DFT results

A surface P atom (bonded to H and 3 In; 0.4 Å below the adsorbate-free surface's top heavy atom) beside the adsorbed product of the step H2S → SH* + H* (H2S dissociates at a bond to H) on bare InP (110) substrate (surface concentration Γ = 0.68 nm⁻²) was studied in HSE06 ΔSCF on r2SCAN+rVV10 geometries (remark: its lab check passed, but had no case like this; the product may have lower forms), where its P 2p3/2 core ionization energy (relative to the vacuum level of the surface with no adsorbate, calibrated using one experimental peak) equals 134.06 eV and its ΔBE(P 2p3/2) vs. the substrate peak equals 0.72 eV.